First-principles data

BEEF-vdW gives Y3PSbAs [C2/m] (remark: doubtful: it includes the strain energy of another functional's geometry) an energy of mixing from Y3PSb2 and Y3PAs2 in the P-3m1 structure of 22.61 meV/atom.
r²SCAN gives WNi2 [P6/mmm] a density of states within about 0.4 eV of the Fermi level of 0.983 states/eV per atom.
r2SCAN+rVV10 predicts that the (11-20) face of Ti2Cr2C3N [R-3m] (5.9 Å thick layer) has a calculated band gap of 0.00 eV.
PBEsol gives ordered Sn0.5Ge0.5Te [Pm] a calculated gap between filled and empty levels of 0.176 eV.
PBEsol predicts that the (001) surface of ScVO3 [Pnma] (10.0 Å film) has a magnetic moment of 0.40 μB per atom.
LDA gives YScInAl [F-43m] (remark: doubtful) a mean Fermi velocity of 3.154 10⁵ m/s.
MS1 predicts that the (100) face of AgVF6 [C2/m] (3.9 Å thick layer) (remark: doubtful: it includes the strain energy of another functional's geometry) has a surface energy of 0.09 J/m².
HSE06 predicts that the (11-20) face of InSn [P-6m2] (14.6 Å thick layer) has a density of states within about 0.2 eV of the Fermi level of 0.460 states/eV per atom.